{"compound": "ZrSn2O6", "space_group": "P42/mnm", "method": "r2SCAN meta-GGA", "formation energy [eV atom⁻¹]": -2.45}
{"compound": "LuMgHfN3", "space_group": "Imm2, No. 44", "method": "r2SCAN meta-GGA", "density [g/cm3]": 9.74, "energy above the convex hull of competing phases [meV/atom]": 32, "cohesion energy [eV atom⁻¹]": 6.24}
{"compound": "Th7Rh3", "space_group": "P63mc", "method": "r2SCAN meta-GGA", "density [g/cm3]": 11.77, "energy above the convex hull of competing phases [meV/atom]": -9, "cohesion energy [eV atom⁻¹]": 6.40, "DOS(EF) [per eV per atom]": 1.04, "expt.": "density 11.71 g/cm³ (D10_2, X-ray diffraction)"}
{"compound": "RuIr", "space_group": "Pmma, No. 51", "method": "r2SCAN meta-GGA", "total magnetic moment per atom [μB/atom]": 0.00}
{"compound": "YNbN2", "space_group": "R-3m, No. 166", "method": "r2SCAN meta-GGA", "density [g/cm3]": 7.10, "energy above the convex hull of competing phases [meV/atom]": 89, "cohesion energy [eV atom⁻¹]": 6.59, "DOS(EF) [per eV per atom]": 0.37}
{"compound": "ThB", "space_group": "Fm-3m", "method": "r2SCAN+rVV10", "density [g/cm3]": 9.69, "cohesion energy [eV atom⁻¹]": 6.28, "DOS(EF) [per eV per atom]": 1.125}
{"compound": "PbCu2O2", "space_group": "C2/c, No. 15", "system": "H_i defect", "method": "r2SCAN, against HSE06's band edges", "acceptor level of interstitial hydrogen above the valence-band maximum [eV]": 1.57}
{"compound": "Ni2B (dinickel boride)", "space_group": "I4/mcm, No. 140", "system": "(112) surface plane, spin-paired calculation", "method": "DFT (PBE)", "electron work function [eV]": 4.86}
{"compound": "Al–GaP(110) junction with its 2-plane AlP interlayer terminated by As on the Al side", "method": "DFT (PBEsol)", "log10 of the midgap density of states [per eV and cm²]": 13.37, "interfacial separation energy [J/m^2]": 1.48}
{"compound": "Al2AsSb-on-GaIn3As4 stack (GaIn3As4 strain +0%, cation-first sequence)", "method": "DFT (PBEsol)", "magnitude of the barrier strain [%]": 1.08}
{"compound": "(001) SrSm2S2F4 surface", "space_group": "P4/nmm, No. 129", "method": "r2SCAN meta-GGA", "surface energy σ [J/m^2]": 0.24}
{"compound": "Hf6CBr12", "space_group": "R-3, No. 148", "method": "HSE06 hybrid DFT", "calculated Eg^dir [eV]": 0.97}
{"compound": "PbSiO4", "space_group": "I4_1/amd, No. 141", "method": "HSE06 hybrid DFT", "calculated bandgap energy [eV]": 2.04}
{"compound": "NaVO2(OH)2", "space_group": "Pnma, No. 62", "method": "r2SCAN meta-GGA", "total magnetic moment per atom [μB/atom]": 0.00}
{"compound": "NiRhGe", "space_group": "P-62m", "method": "r2SCAN meta-GGA", "formation energy [eV atom⁻¹]": -0.39}
{"compound": "CsRh2Se2", "space_group": "I4/mmm, No. 139", "method": "DFT (PBE)", "mean atomic volume [Å³ per atom]": 24.7}